Simulation summary

When a Nb–N defect pair (NbHf–NO) in m-HfO<sub>2</sub> (charge -1, spin 1/2, on the O site with 4 Hf at a mean 2.20 Å, about C1 symmetry, nucleus: Hf with 7 O at 2.05 to 2.25 Å, 3.44 Å from the atom with the most spin) is calculated with DD-PBE0 on HSE06 geometries, the net spin on the atom (in its Voronoi cell) is 0.004 electrons.
When a P–C defect pair (PSi–CSi) in 4H-SiC (space group P6<sub>3</sub>mc, no. 186) (4H polytype, charge 0, spin 1/2, on the quasi-cubic site of Si and the quasi-cubic site of Si, about C1 symmetry, nucleus: C with 3 C at 1.56 to 1.57 Å, part of the defect and with the most spin) is calculated with r²SCAN on HSE06 geometries (remark: this charge is never the stable one), the net spin on the atom (in its Voronoi cell) is 0.572 electrons.
We ran DD-PBE0 on HSE06 geometries on a W–Al defect pair (WHf–AlHf) in ordered Hf<sub>0.5</sub>Zr<sub>0.5</sub>O<sub>2</sub> (space group Pc, no. 7) (polar orthorhombic phase, Hf and Zr in alternate (001) planes, charge 0, spin 1/2, about C1 symmetry, nucleus: Zr with 7 O at 2.01 to 2.35 Å, 3.46 Å from the atom with the most spin) and found that its net spin on the atom (in its Voronoi cell) is 0.004 electrons.
When Au replacing Sn (AuSn) in rutile SnO<sub>2</sub> (charge 0, spin 1/2, about C2h symmetry, nucleus: Sn with 6 O at 2.05 to 2.07 Å, 5.73 Å from the atom with the most spin, mean of 4 alike) is calculated with HSE06, the net spin on the atom (in its Voronoi cell) is 0.000 electrons.